Computed values

With SCAN+rVV10, we obtain for GaAuO3 in Cmmm (remark: doubtful) a mean electron effective mass of 1.66 m_e. Calculations on SrBi2ZrO6 in R3 (external pressure of 4 GPa) with evGW@r2SCAN yield a computed smallest direct gap of 4.423 eV. With SOGGA11, we obtain for VW in Cmmm a computed band gap of 0.0 eV. Calculations on ZrCu2Hg in Fm-3m with r2SCAN (remark: without LO-TO splitting) yield a highest zone-center phonon frequency of 201 cm-1.